SrLa4Se5 (No. 139) by PBEsol (remark: without LO-TO splitting) => highest zone-center phonon frequency 185 cm⁻¹
RhSi2 (No. 64), neutral Si vacancy (4-fold site), silicon-rich, 48 atoms/cell by HSE06 (remark: doubtful: it includes the strain energy of another functional's geometry) => formation energy 1.99 eV
CaHgI2 (No. 166), (11-20) slab, 19.7 Å thick film by N12 => electron affinity 2.34 eV
Ca2Pd6Ga (No. 12), Cu on the Pd site (11-fold site), 1 out of 24 by HSE06 => substitution energy 0.61 eV